Calculated properties

Crystal, Symmetry, Method, Remark, Result
Ca3In2As4, Pnnm, r²SCAN + spin-orbit coupling, "The undoped crystal's own electrons and holes change the coefficient by 10 μV/K or more up to 10¹⁸ per cm³ at 900 K, and the second set's often at heavier doping and lower temperature too. Those values hang on the gap, and on giving electrons and holes the same relaxation time. r2SCAN usually makes a gap too narrow. HSE06 gives these bands a gap of 0.82 eV", ratio of a-axis electrical conductivity to relaxation time at 300 K without doping 4.4e-06 ×10¹⁸ per Ω m s; ratio of a-axis electrical conductivity to relaxation time at 600 K without doping 0.0049 ×10¹⁸ per Ω m s; ratio of a-axis electrical conductivity to relaxation time at 900 K without doping 0.063 ×10¹⁸ per Ω m s; intrinsic σ/τ along b at 300 K 2.3e-06 ×10¹⁸ per Ω m s; intrinsic σ/τ along b at 600 K 0.0028 ×10¹⁸ per Ω m s; intrinsic σ/τ along b at 900 K 0.036 ×10¹⁸ per Ω m s
AgBi₂CuO₂Se₂, "P-4m2, tetragonal", r²SCAN + spin-orbit coupling, "The undoped crystal's own electrons and holes change the coefficient by 10 μV/K or more up to 10¹⁹ per cm³ at 600 K and up to 10²⁰ at 900 K, and the second set's often at heavier doping and lower temperature too. Those values, of which some even have their sign reversed, hang on the gap, and on giving electrons and holes the same relaxation time. r2SCAN usually makes a gap too narrow. HSE06 gives these bands a gap of 0.83 eV", "σ/τ (undoped, 300 K) 0.0012 ×10¹⁸ per Ω m s; σ/τ (undoped, 600 K) 0.17 ×10¹⁸ per Ω m s; σ/τ (undoped, 900 K) 1.1 ×10¹⁸ per Ω m s"